Computed values

holmium-doped ZrO2, antipolar orthorhombic phase (Pbca), 6.25% of cation sites doped, 1.56% of oxygen sites vacant as compensation, fully relaxed Zr30Ho2O63 supercell, one special quasi-random structure
functional: HSE06 on r²SCAN+rVV10 geometries
remark: not checked against measurements
ΔE relative to the polar Pca2_1 phase: -2.8 meV per formula unit

tetragonal (P42/nmc) ZrO2 with Al on 6.25% of the cation sites and Cl on 3.12% of the anion sites, stress-free, one quasi-random Zr30Al2O62Cl2 cell
functional: GGA-PBEsol
remark: the same calculation in r2SCAN+rVV10 missed its lab check
ΔE relative to the polar Pca2_1 phase: 4.3 meV per formula unit

antipolar orthorhombic (Pbca) ZrO2 co-doped with 6.25 cat.% Ge and 6.25 cat.% Ce, fully relaxed Zr28Ge2Ce2O64 supercell, one special quasi-random structure
functional: r²SCAN+rVV10
remark: not checked against measurements
ΔE relative to the polar Pca2_1 phase: 13.1 meV per formula unit